r2SCAN on HSE06 geometries run on monoclinic HfO2 (No. 14), W-for-Hf substitution (WHf), charge 0, spin 1, about C1 symmetry, nucleus: Hf with 7 O at 2.04 to 2.25 Å, 3.41 Å from the atom with the most spin, mean of 2 alike (remark: hardly checked against measurements for such a metal; the isotropic part lacks core polarization) finished: isotropic ¹⁷⁷Hf hyperfine coupling a = 8.36 MHz, axial ¹⁷⁷Hf hyperfine coupling b (A∥ = a + 2b) = 0.25 MHz